Calculated properties

SrNF (space group C2/m, #12) by r2SCAN -> E_form -2.38 eV/atom